Calculated properties

LaLu2AlO6 (space group P3m1) by PBE -> theoretical density 7.868 g cm⁻³, average nearest-neighbor distance 2.146 Å, a-axis lattice constant 3.586 Å, cell length c 11.60 Å, mean Al-site bond distance (CN = 4) 2.016 Å
In3Cu5O4 (space group Pm), at 4.5 GPa by PBE -> theoretical density 6.705 g cm⁻³, average nearest-neighbor distance 1.964 Å, minimum first-shell coordination distance d_min of Cu 1.831 Å, longest Cu bond length in the first coordination shell 1.951 Å, volume change -14.52 %
ScBN2 (space group P-6m2) by r2SCAN+rVV10 -> theoretical density 2.388 g cm⁻³, average nearest-neighbor distance 1.829 Å, a-axis lattice constant 3.168 Å, cell length c 6.703 Å, mean Sc-site bond distance (CN = 3) 1.829 Å
ordered BaHf0.5Zr0.5O3 (space group P4/mmm) by r2SCAN -> theoretical density 7.222 g cm⁻³, average nearest-neighbor distance 2.265 Å, a-axis lattice constant 4.191 Å, cell length c 8.383 Å, mean Ba-site bond distance (CN = 12) 2.964 Å
Ga2NP (space group P-6m2) by PBE+D3(BJ) -> theoretical density 3.914 g cm⁻³, average nearest-neighbor distance 2.092 Å, a-axis lattice constant 3.624 Å, cell length c 6.878 Å, mean Ga-site bond distance (CN = 3) 2.092 Å
SbGaP2 (space group P3m1) by PBE -> theoretical density 3.879 g cm⁻³, average nearest-neighbor distance 2.465 Å, a-axis lattice constant 3.847 Å, cell length c 8.464 Å, mean Sb-site bond distance (CN = 4) 2.922 Å
cubic perovskite CsHgF3, under biaxial strain of +1.2% in the (001) plane by PBEsol -> theoretical density 6.656 g cm⁻³, average nearest-neighbor distance 2.483 Å, minimum first-shell coordination distance d_min of Cs 3.242 Å, longest Cs bond length in the first coordination shell 3.277 Å, out-of-plane strain ε⊥ for the (001) orientation -0.928 %
SrBaRu2O6 (space group P4/mmm) by PBEsol -> theoretical density 7.069 g cm⁻³, average nearest-neighbor distance 2.128 Å, a-axis lattice constant 3.947 Å, cell length c 7.886 Å, mean Ru-site bond distance (CN = 6) 1.973 Å
GeSn2N4 (space group Pm) by PBEsol -> theoretical density 5.848 g cm⁻³, average nearest-neighbor distance 1.940 Å, a-axis lattice constant 8.459 Å, b lattice parameter 3.306 Å, cell length c 8.484 Å, ∠(a, c) of the conventional cell 118.8 deg
Zn2TiSiO6 (space group R3) by PBEsol -> theoretical density 5.401 g cm⁻³, average nearest-neighbor distance 1.847 Å, a-axis lattice constant 4.967 Å, cell length c 13.07 Å, mean Ti-site bond distance (CN = 6) 1.970 Å
TaNb5Sb6 (space group Cm) by r2SCAN -> theoretical density 8.959 g cm⁻³, average nearest-neighbor distance 2.794 Å, a-axis lattice constant 12.81 Å, b lattice parameter 3.718 Å, cell length c 11.20 Å, ∠(a, c) of the conventional cell 106.9 deg
HfSi5N8 (space group I-4) by PBEsol -> theoretical density 4.871 g cm⁻³, average nearest-neighbor distance 1.758 Å, a-axis lattice constant 6.679 Å, cell length c 6.587 Å, mean Hf-site bond distance (CN = 4) 1.988 Å
ordered Si0.5Sn0.5 (space group P3m1) by PBEsol -> theoretical density 4.554 g cm⁻³, average nearest-neighbor distance 2.517 Å, a-axis lattice constant 4.203 Å, cell length c 10.50 Å, mean Sn-site bond distance (CN = 4) 2.693 Å
LiSbTe2 (space group Pnnm) by PBEsol -> theoretical density 5.714 g cm⁻³, average nearest-neighbor distance 3.016 Å
NbMo2CrN4 (space group P-6m2) by PBEsol -> theoretical density 8.546 g cm⁻³, average nearest-neighbor distance 2.121 Å, a-axis lattice constant 2.819 Å, cell length c 11.09 Å, mean Nb-site bond distance (CN = 6) 2.172 Å
KCuH2O2 (space group Pm) by PBEsol -> theoretical density 3.268 g cm⁻³, average nearest-neighbor distance 1.417 Å, a-axis lattice constant 3.144 Å, b lattice parameter 3.722 Å, cell length c 6.090 Å, ∠(a, c) of the conventional cell 103.0 deg
CoPd (space group R-3m) by PBE -> theoretical density 10.25 g cm⁻³, average nearest-neighbor distance 2.650 Å, a-axis lattice constant 2.681 Å, cell length c 12.91 Å, shortest Pd nearest-neighbor distance 2.650 Å
β-quartz GeO2 by LDA -> theoretical density 3.597 g cm⁻³, average nearest-neighbor distance 1.725 Å, a-axis lattice constant 5.337 Å, cell length c 5.876 Å, mean Ge-site bond distance (CN = 4) 1.725 Å; vs experiment: GeO2 (α, tetragonal, P42/mnm): density = 6.239 g/cm³ (293 K)
CaNi2Ge2 (space group I4/mmm) by PBE -> theoretical density 5.975 g cm⁻³, average nearest-neighbor distance 2.530 Å, a-axis lattice constant 4.096 Å, cell length c 10.03 Å, mean Ni-site bond distance (CN = 4) 2.367 Å
GeSc2Se2Te2 (space group I-4m2) by r2SCAN -> theoretical density 5.133 g cm⁻³, average nearest-neighbor distance 2.797 Å, a-axis lattice constant 5.672 Å, cell length c 11.58 Å, mean Sc-site bond distance (CN = 6) 2.824 Å
InNaO (space group P4/mmm) by PBEsol -> theoretical density 5.125 g cm⁻³, average nearest-neighbor distance 2.271 Å, a-axis lattice constant 3.349 Å, cell length c 4.445 Å, mean Na-site bond distance (CN = 2) 2.368 Å
ZrVMoSi6 (space group P2) by PBEsol -> theoretical density 5.366 g cm⁻³, average nearest-neighbor distance 2.519 Å, a-axis lattice constant 4.700 Å, b lattice parameter 6.497 Å, cell length c 4.721 Å, ∠(a, c) of the conventional cell 119.2 deg
KNCO (space group R3m) by PBEsol -> theoretical density 1.707 g cm⁻³, average nearest-neighbor distance 1.599 Å, a-axis lattice constant 4.142 Å, cell length c 15.93 Å, mean K-site bond distance (CN = 6) 2.793 Å
NbP (space group P-6m2) by PBE -> theoretical density 6.426 g cm⁻³, average nearest-neighbor distance 2.545 Å, a-axis lattice constant 3.328 Å, cell length c 3.337 Å, shortest Nb nearest-neighbor distance 2.545 Å; vs experiment: NbP (β, I41md): density = 6.54 g/cm³ (X-ray)